Calculations on the reaction Si3H8* → SiH3SiH2SiH2* + H* on Si-terminated tetragonal WSi2(112) precovered with 8.0 Cl per nm² (1.24 nm² cell) with rev-vdW-DF2 (remark: the layer has a lower arrangement that the search missed; the surface itself rearranges; counts from the reactant's rearranged layer; the top may be too high, as its layer is in a higher form than the reactant's; may include a further rebuilding of the surface) yield a breaking Si-H bond distance at the TS of 1.79 Å, a ν_imag of the transition state (magnitude, slab frozen) of 56 cm^-1, a net QTAIM charge on the adsorbate in the transition state of -0.01 e and a ΔZPE‡ (forward) of -0.02 eV.

With rev-vdW-DF2, we obtain for SiH2Cl2* dissociation to SiHCl2* and H* on the Ni/Si-terminated NiSi(111) surface at a preadsorbed CO coverage of 8.6 nm⁻² (1.16 nm² cell) (remark: the barrier may be too high, as the path starts above the reactants' lowest state) a breaking Si-H bond distance at the TS of 1.76 Å, a ν_imag of the transition state (magnitude, slab frozen) of 115 cm^-1, a net QTAIM charge on the adsorbate in the transition state of -0.34 e and a ΔZPE‡ (forward) of -0.08 eV.

With rev-vdW-DF2, we obtain for Si3H8* → SiH3SiH2SiH2* + H* on Si-terminated C54-TiSi2(111) with 8.8 Br/nm² preadsorbed (1.36 nm² cell) (remark: the layer has a lower arrangement that the search missed; the surface itself rearranges; counts from the reactant's rearranged layer; the top may be too high, as its layer is in a higher form than the reactant's; the search may have missed a lower arrangement of the layer; may include a further rebuilding of the surface; the layer is metastable) a breaking Si-H bond distance at the TS of 2.01 Å, a ν_imag of the transition state (magnitude, slab frozen) of 862 cm^-1, a net QTAIM charge on the adsorbate in the transition state of -0.28 e and a ΔZPE‡ (forward) of -0.07 eV.

Calculations on the reaction SiHF2* → SiF2* + H* on Si-terminated Mo5Si3(110) with rev-vdW-DF2 yield a breaking Si-H bond distance at the TS of 2.82 Å, a ν_imag of the transition state (magnitude, slab frozen) of 626 cm^-1, a net QTAIM charge on the adsorbate in the transition state of -0.73 e and a ΔZPE‡ (forward) of -0.07 eV.

With rev-vdW-DF2, we obtain for the reaction SiHCl3* → SiCl3* + H* on Si-terminated CoSi2(111) precovered with 4.0 (Cp) per nm² (1.49 nm² cell) (remark: the layer has a lower arrangement that the search missed; the barrier may be too low, as DFT didn't follow the whole path) a breaking Si-H bond distance at the TS of 2.15 Å, a ν_imag of the transition state (magnitude, slab frozen) of 544 cm^-1, a net QTAIM charge on the adsorbate in the transition state of -0.66 e and a ΔZPE‡ (forward) of -0.16 eV.

With rev-vdW-DF2, we obtain for the dissociation of adsorbed SiH(CH3)3 into adsorbed Si(CH3)3 and H on I-precovered Mo(110) (5.3 I atoms per nm²) (1.12 nm² cell) a breaking Si-H bond distance at the TS of 1.75 Å, a ν_imag of the transition state (magnitude, slab frozen) of 147 cm^-1, a net QTAIM charge on the adsorbate in the transition state of -0.29 e and a ΔZPE‡ (forward) of -0.05 eV.

With rev-vdW-DF2, we obtain for the reaction Si3H8* → SiH3SiH2SiH2* + H* on Si-terminated IrSi(011) (axes b < a < c) precovered with 4.4 PF3 per nm² (1.57 nm² cell) a breaking Si-H bond distance at the TS of 1.61 Å, a ν_imag of the transition state (magnitude, slab frozen) of 226 cm^-1, a net QTAIM charge on the adsorbate in the transition state of -0.05 e and a ΔZPE‡ (forward) of -0.02 eV.

With rev-vdW-DF2, we obtain for the cleavage of SiH3CH3* into SiH2CH3* and H* on the (100) face of Co/Si-terminated CoSi predosed with 3.2 Me-amd per square nanometre (1.56 nm² cell, Me-amd: N,N'-dimethylacetamidinate) (remark: the layer has a lower arrangement that the search missed) a breaking Si-H bond distance at the TS of 2.58 Å, a ν_imag of the transition state (magnitude, slab frozen) of 405 cm^-1, a net QTAIM charge on the adsorbate in the transition state of -0.59 e and a ΔZPE‡ (forward) of -0.04 eV.

With rev-vdW-DF2, we obtain for the splitting of surface-bound Si2H6 into adsorbed SiH3SiH2 and one hydrogen adatom on the silicon-terminated (111) face of NiSi2 precovered with 15.6 nickel atoms per square nanometer (1.15 nm² cell) (remark: the surface itself rearranges) a breaking Si-H bond distance at the TS of 3.27 Å, a ν_imag of the transition state (magnitude, slab frozen) of 426 cm^-1, a net QTAIM charge on the adsorbate in the transition state of 0.17 e and a ΔZPE‡ (forward) of -0.11 eV.